At the RPBE//PBE0-D3(BJ) level, the gas-phase reaction CFCOH → CFCO + H shows an enthalpy change for the reaction at 298 K of 216.7 kJ/mol. According to HSE06 on r2SCAN geometries, an O atom (bonded to 2 In and 2 Ga; 2.89 Å from the defect) at an O vacancy holding one H (charge -1; as H on metal; the missing O was bonded to 1 In, 1 Ga and 2 Zn; nearest metals Zn at 1.4 Å, Ga at 1.6 Å, Zn at 2.3 Å, In at 2.4 Å and Ga at 3.4 Å) in amorphous mixed oxide of indium, gallium and zinc in the atomic proportions 1:3:2 (remark: such values missed their lab check; a learned potential made the glass; it may ionize in a larger cell; metals trap two of the electrons, and in HSE06 such forms are almost never as stable as charge +1) has a ¹⁷O C_Q of 1.65 MHz. At the HSE06 on r2SCAN geometries level, interstitial O at the 30° Shockley partial in Si (Fd-3m) (Burgers vector 1/6⟨112⟩, line along ⟨110⟩, glide plane (111), core structure: glide set, with its core atoms paired along the line, one defect per 15.4 Å of line) (remark: the same calculation in r2SCAN missed its lab check; may be wrong, to judge by measurements) shows a defect–dislocation binding energy for q = 0, positive for attraction of 0.93 eV. According to r2SCAN+rVV10, HfO$_2$:(Gd,Nb) in the polar Pca2₁ phase, on 3.12% and 3.12% of cation sites respectively (zero stress, single Hf$_{30}$GdNbO$_{64}$ SQS, homogeneous polarization switching via the tetragonal phase) has a mean anion–cation relative displacement of 0.574 Å and an anion effective charge Z$_{eff}$ averaged over its displacement of -1.95 e. According to PBEsol ΔSCF on r2SCAN+rVV10 geometries, a Si atom (in Cl2Si; bonded to 2 Cl, and to 3 Ru of the surface) of reacted SiHCl3 (split into Cl2Si (on Ru), H (on Ru) and Cl (on Ru)) on bare Ru(0001) (coverage 0.99 per nm²) (remark: its lab check passed, but had no case like this; other products may be lower) has a Si 2p3/2 binding energy (referenced to the Fermi level, calibrated to one measured line) of 100.22 eV. At the r2SCAN+rVV10 level, tetragonal (P42/nmc) ZrO2 with In on 6.25% of the cation sites and compensating vacancies on 1.56% of the O sites (stress-free, one quasi-random Zr30In2O63 cell) shows an In effective coordination number of 6.2, a mean bond distance of In to its bonded neighbours of 2.201 Å, a Zr effective coordination number of 6.7, a mean bond distance of Zr to its bonded neighbours of 2.156 Å, an O effective coordination number of 3.4 and a mean bond distance of O to its bonded neighbours of 2.158 Å. According to scalar-relativistic r2SCAN, a neutral F atom interacting with a neutral Sn atom in vacuum (lowest-energy state found, ratio of the interatomic potential to the unscreened nuclear repulsion) (remark: not checked against measurements) has an interatomic screening function at 0.2 Å separation of 0.257, an interatomic screening function at 0.25 Å separation of 0.198, an interatomic screening function at 0.3 Å separation of 0.156, an interatomic screening function at 0.35 Å separation of 0.126, an interatomic screening function at 0.4 Å separation of 0.104 and an interatomic screening function at 0.45 Å separation of 0.0852. At the HSE06 hybrid DFT level, tetragonal (P42/nmc) HfO$_2$ doped with Al on 6.25% of the cation sites, with compensating vacancies on 1.56% and uncompensated vacancies on 3.12% of the O sites (σ = 0, single SQS configuration, Hf$_{30}$Al$_2$O$_{61}$) (remark: not checked against measurements; the tetragonal cell is distorted, and is tetragonal only on average) shows a pseudocubic lattice parameter, shortest axis of 5.049 Å, a middle pseudocubic lattice parameter of 5.052 Å and a max(a$_{pc}$, b$_{pc}$, c$_{pc}$) of 5.163 Å.